Simulation summary

| Compound | Space group | System | Functional | Remark | 3D migration barrier [eV] | E_saddle,max (solute hops) − E_min (solute–vacancy pair) [eV] |
|---|---|---|---|---|---|---|
| zirconium monocarbide (ZrC) | Fm-3m | Sb diffusion via vacancies, C-site substitutional–vacancy pair, vacancy also on the C site | optB86b-vdW on r2SCAN geometries | not checked against measurements; activation energies built on it missed their lab check | 3.47 | 2.98 |